First-principles data

formula & symmetry & case & theory & result \\
\hline
V5Tl & Cmmm & - & GGA-PBEsol & lowest zone-centre optic mode frequency (negative when imaginary) 107.8 cm⁻¹ \\
tellurium trioxide (TeO3) & R-3c & -2.4% strain applied along the [0001] axis & PET-OMAD-S (machine-learned potential) & strain-induced change in total energy 3.010 meV/atom; uniaxial stress σ (positive in tension) -3.069 GPa \\